Simulation summary

formula & symmetry & system & functional & remark & result \\
\hline
attack of aqueous HBr that severs the Zn–O bond of Zn(OH)(H$_{2}$O)$_{2}$–OZn(OH)(H$_{2}$O)$_{2}$ (a molecular model of indium, gallium, zinc or tin oxides such as IGZO or ITO) & - & 3 additional explicit water molecules, 1 M preassociated etchant, incoming ligand binds to the metal first & PBE0-D3(BJ)/SMD//B3LYP-D4 & this method missed its lab check; the change with temperature is unreliable; the metal has fewer neighbors than in many solids, so may react far more easily than its film; the metal may hold too few waters; ωB97M-V's barriers on metals are below measured ones; forms with a further bridge, which can be much lower, were left out & log10 of the Eyring rate per bond in s⁻¹ (80 °C, 1 mol/L of preassociated etchant) 7.9 \\
Al$_{7}$BN$_{8}$ & Cm & Re dopant on a B site (Re$_{B}$), ordered alloy & r2SCAN & - & Bader charge of the Re atom (defect charge +4) 2.42 e; Bader charge of the Re atom (defect charge +3) 2.21 e; Bader charge of the Re atom (defect charge +2) 2.00 e; Bader charge of the Re atom (defect charge +1) 1.67 e; Bader charge of the Re atom (defect charge 0) 1.27 e; Bader charge of the Re atom (defect charge -2) 0.37 e \\